Calculated properties

K2Li14Pb3O14 [Immm] by r²SCAN shifted to the HSE06 gap -> lowest photon energy with direct absorption coefficient α_dir ≥ 1 μm⁻¹ 3.71 eV, computed absorption onset relative to the band gap 0.28 eV, lowest photon energy with direct absorption coefficient α_dir ≥ 10 μm⁻¹ 4.17 eV, direct optical absorption coefficient α at λ = 589 nm 0.00 per μm, theoretical maximum power conversion efficiency of a 0.5 μm thick solar cell from direct absorption 0.5 %
tantalum cobalt boride TaCoB [P21/m] by r²SCAN -> 5d-projected local density of states at the Fermi level per eV per tantalum atom 0.29, 3d-projected local density of states at the Fermi level per eV per cobalt atom 0.62, 2p-projected local density of states at the Fermi level per eV per boron atom 0.13